Calculations on TiTaNbN₃ (Imm2, No. 44) with r2SCAN yield a maximum distance from Ti to its first-shell neighbors of 2.180 Å. Calculations on Be₂AlN₂Cl (P6̄m2, No. 187) with HSE06 yield a calculated bandgap of 2.1 eV. Calculations on In₂PAs (P3m1, No. 156) with MACE-MPA-0 (machine-learned potential) yield a single-crystal elastic constant C44 of 22.46 GPa, a Voigt-Reuss-Hill Poisson ratio ν_VRH of 0.314, a theoretical Vickers hardness (Hv, empirical model) of 3.759 GPa, an aggregate compressional wave velocity VP of 4.303 km s⁻¹, a transverse sound velocity vt of the polycrystalline aggregate of 2.240 km s⁻¹ and a Debye temperature from elastic constants of 245.5 K. With HSE06@PBE, we obtain for cubic barium zirconate (Pm3̄m, No. 221) (started as Pm-3m) a calculated bandgap of 5.0 eV. In the lab, it shows a band gap of 5.3 eV (cubic perovskite). With r2SCAN, we obtain for AlBAs₂ (R3m, No. 160) (+3% uniaxial strain along [0001]) a volume per atom of 19 A^3/atom. With PBEsol, we obtain for MnNiSb (F4̄3m, No. 216) (on the lattice of MnPtSb) a softest optical mode frequency at q = 0 (negative if unstable) of 125.0 cm-1. With r2SCAN, we obtain for Pb2HfZrO6 (P4/mmm) a formation energy from the elements of -2.8 eV atom⁻¹. With r2SCAN, we obtain for h-boron nitride (at 1.5 GPa) (remark: doubtful) a hole effective mass mh* harmonically averaged over directions of 0.965 m₀. With PBEsol, we obtain for TaNb₂WO₈ (Cmm2, No. 35) a D(E) averaged from about 0.4 eV below to about 0.4 eV above EF of 0.411 states/eV per atom. Calculations on Pb₃HfZrTiO₉ (P3m1, No. 156) with PBEsol yield a cell parameter a of 5.741 Å, a unit-cell parameter c of 7.132 Å, a density ρ of 8.836 g/cm³ and an average nearest-neighbor distance of 2.076 Å. With PBEsol, we obtain for Cs₂NaBiF₆ (Fm3̄m, No. 225) (on the lattice of Cs2CuBiF6) (remark: without LO-TO splitting) a top zone-centre optical mode of 476 cm-1. With PET-MAD-S 1.6 (machine-learned potential), we obtain for GeSb2S4 (R-3m) (remark: doubtful: it includes the strain energy of another functional's geometry) an energy difference ΔE with respect to the R3m phase of 148.7 meV atom⁻¹.